The reaction O-[C4H12NSi]* + HfCp(OMe)3 → O-Hf(C5H5)(OMe)2* + [C4H12NSi]OMe (HfCp(OMe)3 = (cyclopentadienyl)trimethoxohafnium) at a full inhibitor layer of bis(dimethylamino)dimethylsilane (bound by SiMe2(NMe2)2 + H* → SiC4H12N* + C2H7N; 2.1 per nm²), less one molecule per cell, on amorphous SiO₂ with 4.1×10¹⁴ OH/cm² (1.45 nm² surface unit cell, gas-phase pressure of 10 Pa) was studied in transition-state theory on rev-vdW-DF2//r2SCAN+rVV10 (remark: not checked against measurements; from a constrained structure, not a true saddle; one patch of a glass that a learned potential made; the reference layer relaxed to a lower form; the slab has a lower form; with estimated vibrations), where its log10[k(250 °C)/s⁻¹] for the adsorbed precursor state reacting equals -6.5.